With r2SCAN, we obtain for orthorhombic Cs₃TaTe₅ (#36) a largest atomic moment of 0.09 μB, a magnetisation of 0.01 T, a size of the spin polarisation at Fermi level of 23 % and a lead of parallel spins over the best other order of 1 meV per magnetic atom. Calculations on monoclinic La₂RhAuSn₂ (#11) with r2SCAN yield a net magnetic moment of 0.00 μB/atom. With r2SCAN, we obtain for PbCu6O8 (Fm-3m) a computed least direct gap of 0.43 eV. Calculations on cubic YAu₄In (#216) with PBE yield a net magnetic moment of 0.00 μB/atom. With r2SCAN, we obtain for Sn2GeSbAs (P-3m1) a volume of 31.0 Å³/atom. Calculations on orthorhombic Ba₁₃Ni₂Zn₄ (#71) with r2SCAN yield a density of 4.06 g/cm³, a cohesive energy of 2.22 eV/atom and a states at Fermi level of 0.68 per eV per atom. Calculations on tetragonal W₄CoB₃ (#140) with r2SCAN yield a net magnetic moment of 0.00 μB/atom. Calculations on trigonal LiOsWO₆ (#163) with r2SCAN yield a computed least direct gap of 0.39 eV. With r2SCAN, we obtain for tetragonal CsAuHg (#129) a net magnetic moment of 0.00 μB/atom. Calculations on rhombohedral lead sulphide (#160) with r2SCAN yield a formation energy of -0.51 eV/atom. When PbS (Fm-3m) is measured, the formation enthalpy is -100.4 kJ/mol (298 K). Calculations on MoBr2Cl (C2/c) with r2SCAN yield a formation energy of -0.83 eV/atom. With r2SCAN, we obtain for hexagonal TiNi₂Be₃ (#191) (no spin) a density of 5.17 g/cm³, a cohesive energy of 4.64 eV/atom and a states at Fermi level of 0.712 per eV per atom. Calculations on rhombohedral HgThSe₂ (#166) with HSE06 yield a computed least direct gap of 2.19 eV. Calculations on orthorhombic GdPd₂Pt₂ (#65) with r2SCAN yield a formation energy of -0.76 eV/atom. With r2SCAN+rVV10, we obtain for monoclinic AgRuF₇ (#11) a net magnetic moment of 0.00 μB/atom. Calculations on corundum-type In2O3 (R-3c) with r2SCAN yield a formation energy of -1.83 eV/atom. In experiments on In2O3 (R-3c), the formation enthalpy is -925.92 kJ/mol (α, 298 K). With r2SCAN+U, we obtain for Mg2Co4GeO8 (I4/mmm) a formation energy of -1.89 eV/atom. Calculations on hexagonal RbTaTe₃ (#194) with r2SCAN yield a density of 6.04 g/cm³, an energy above competing phases of -37 meV/atom, a cohesive energy of 3.80 eV/atom and a states at Fermi level of 0.34 per eV per atom. With r2SCANh, we obtain for monoclinic TaMoO₄ (#13) a computed least direct gap of 2.54 eV and a density of 8.10 g/cm³. Calculations on cubic cesium auride (#225) with HSE06 yield a computed band gap of 2.50 eV. When CsAu (CsCl type, Pm-3m) is measured, the optical gap is 2.6 eV (298 K). With r2SCAN, we obtain for orthorhombic Ba₂PdP₂ (#71) a formation energy of -1.11 eV/atom. Calculations on tetragonal Y₅CdAs₄ (#87) with r2SCAN yield a net magnetic moment of 0.00 μB/atom. Calculations on Cr2CoB2 (Immm) (no spin) with r2SCAN yield a shear modulus of 200 GPa and a Young's modulus of 495 GPa. With PBE, we obtain for orthorhombic Tm₃Pt₄Ge₄ (#71) a formation energy of -0.96 eV/atom.